DFT results

crystal	symmetry	case	method	remark	result
O4SiZr	#141	B_O defect	r²SCAN	-	distance from the B atom to its nearest neighbour, O (charge 0) 1.58 Å; displacement of the B atom from the lattice site (charge 0) 0.78 Å; distance from the B atom to its nearest neighbour, Si (charge -2) 1.80 Å; displacement of the B atom from the lattice site (charge -2) 0.13 Å; distance from the B atom to its nearest neighbour, Si (charge -3) 1.77 Å; displacement of the B atom from the lattice site (charge -3) 0.16 Å
orthorhombic O3PbZr	-	B_O defect, site 4f (2 Zr neighbours, ⟨d⟩ = 2.05 Å)	r²SCAN	this charge state isn't settled	distance from the B atom to its nearest neighbour, O (charge +5) 1.37 Å; displacement of the B atom from the lattice site (charge +5) 2.43 Å; distance from the B atom to its nearest neighbour, O (charge +4) 1.38 Å; displacement of the B atom from the lattice site (charge +4) 2.53 Å; distance from the B atom to its nearest neighbour, Zr (charge -3) 2.30 Å; displacement of the B atom from the lattice site (charge -3) 0.12 Å